Computed values

wurtzite gallium(III) nitride, Sc_Ga-Zn_Ga complex, charge 0, spin 1/2, about Cs symmetry, nucleus: Ga with 4 N at 1.94 to 1.95 Å, 4.43 Å from the atom with the most spin, mean of 2 alike | HSE06 hybrid DFT (remark: the sign means little, as η is near 1) | ⁶⁹Ga quadrupole coupling constant: -2.61 MHz | asymmetry parameter η: 0.91
monoclinic gallium(III) oxide, F_O-Li_Ga complex, charge +1, spin 1, on the Ga site with 4 O at a mean 1.84 Å and the O site with 3 Ga at a mean 1.91 Å, about Cs symmetry, nucleus: Ga with 4 O at 1.83 to 1.86 Å, 3.27 Å from the atom with the most spin | HSE06 hybrid DFT (remark: the sign means little, as η is near 1) | ⁶⁹Ga quadrupole coupling constant: -16.4 MHz | asymmetry parameter η: 0.95